Crystal; Space group; System; Theory; Remark; Rate of change of the diffusion barrier with equibiaxial tensile strain in the (001) plane [meV/%]; Strain coefficient of the migration energy under uniaxial tension along [100] [meV/%]
ZrSiO4; I4_1/amd; interstitial Ni (Ni(i)) diffusion, path: the lowest for long-range travel along one line, charge +2; r²SCAN; "the supercell may bias an open shell's anisotropy; not checked against measurements"; -90; -43